First-principles data

1. SiO2(101) surface (α-cristobalite) bearing 4.9 OH/nm² as single silanols, reaction O-H* + P(NMe2)3 → O-P(NMe2)2* + HNMe2 (first ligand exchange), 1.63 nm² simulation cell: RPBE//r²SCAN+rVV10 (remark: r2SCAN+rVV10 missed its lab check on barriers) reverse barrier (largest rise from a minimum to a saddle) 1.73 eV